PBEsol run on bcc tantalum finished: unit-cell parameter a = 3.281 angstrom, D_calc = 17.01 g/cm^3, average nearest-neighbor distance ⟨dNN⟩ = 2.842 angstrom, average bond length from Ta to its 8 closest atoms = 2.842 angstrom; vs measured: a = 3.296 Å (bcc), density 16.6 g/cm³ (bulk)
r2SCAN run on TiSb2 (I4/mcm), Mg substituting for Ti, 1 in 8 finished: unit-cell parameter a = 6.729 angstrom, lattice constant c = 5.865 angstrom, average nearest-neighbor distance at the 10-coordinate dopant site = 3.030 angstrom, per-atom volume change ΔV/V0 = 1.952 %
PBE run on InGa2AlO6 (Cm) finished: unit-cell parameter a = 12.59 angstrom, unit cell dimension b = 3.128 angstrom, lattice constant c = 5.978 angstrom
PBEsol run on RhNb, slab model of the (110) surface, ≈8-Å-thick layer finished: unit-cell parameter a = 3.827 angstrom, unit cell dimension b = 4.000 angstrom, average nearest-neighbor distance ⟨dNN⟩ = 2.715 angstrom, thickness excluding van der Waals radii = 5.855 angstrom
r2SCAN run on HgCdTe₂ (Cm) finished: unit-cell parameter a = 15.39 angstrom, unit cell dimension b = 4.647 angstrom, lattice constant c = 13.12 angstrom
PBEsol run on Ga₄TiHf (I4̄m2), Ga-site Si (Si_{Ga}) (next to 6 Ga, 2 Hf and 4 Ti), substitution level 1/16 finished: unit-cell parameter a = 3.932 angstrom, lattice constant c = 24.79 angstrom, average nearest-neighbor distance at the 12-coordinate dopant site = 2.830 angstrom, per-atom volume change ΔV/V0 = -0.391 %
PBE run on tin disulfide (I4₁/amd), Sn-site Bi (Bi_{Sn}), substitution level 1/8 finished: unit-cell parameter a = 7.498 angstrom, lattice constant c = 10.64 angstrom, average nearest-neighbor distance at the 6-coordinate dopant site = 2.758 angstrom, per-atom volume change ΔV/V0 = 2.010 %
PBE+D3(BJ) run on HfZrSe2Te2 (Pm) finished: unit-cell parameter a = 6.351 angstrom, unit cell dimension b = 3.795 angstrom, lattice constant c = 6.571 angstrom, D_calc = 7.159 g/cm^3, average nearest-neighbor distance ⟨dNN⟩ = 2.734 angstrom, lattice parameter β (conventional cell) = 90.01 °